Crystal & System & Theory & Remark & Result \\
\hline
a free-standing (011) film of 8 cation layers cut from monoclinic (P21/c) Hf0.5Zr0.5O2 & Hf and Zr in alternate planes, 1×2 cell, bare & r2SCAN+rVV10 & not checked against measurements & surface energy σ (mean of both faces) 1.9 J m-2; total energy relative to the bulk m-phase (P21/c) 553.7 meV per cation; absolute vacuum-level difference between the two surfaces 0.00 eV \\
Pca2_1 ZrO2 (111) slab in vacuum (5 cation layers) & polarized along c, with OH⁻ and H⁺ bound to the positive and negative surfaces respectively, each at a coverage of 1 per 46 Å² & one-shot HSE06 on r2SCAN+rVV10 orbitals and geometries & not checked against measurements & surface energy σ (mean of both faces, relative to the crystal and free H2O at 0 K) 0.9 J m-2; formation energy relative to monoclinic P21/c bulk and gas-phase H2O at 0 K 323.9 meV per cation; E(parent bulk) − E(monoclinic P21/c bulk) 62.4 meV per cation; E(products) − E(reactants) per pair of charges put on the faces when the bare slab takes up H2O -1.882 eV \\
a free-standing (100) film of 8 cation layers cut from tetragonal (P42/nmc) HfO2 & indexed on a 3.6 × 3.6 × 5.2 Å cell, with 1 × (O replaced by 2 F) on each face per 37 Å² cell & one-shot HSE06 on r2SCAN+rVV10 orbitals and geometries & not checked against measurements; it may have no barrier to the lower form; only metastable & surface energy σ (mean of both faces, relative to the crystal and free HF and H2O at 0 K) 0.3 J m-2; energy with respect to the bulk monoclinic (P21/c) phase and isolated HF and H2O molecules at 0 K 236.4 meV per cation \\